First-principles data

According to r2SCAN, K2ZrV2O8 [P-3, no. 147] has a m_e* of 2.46 mₑ.
According to r2SCAN, ScSeBr [Cmcm, no. 63] has a m_e* of 1.63 mₑ.
According to r2SCAN, SrZnAsH [P3m1, no. 156] has a m_e* of 0.18 mₑ.
According to r2SCAN, HfSnN2 [P4/nmm, no. 129] has a m_e* of 0.19 mₑ.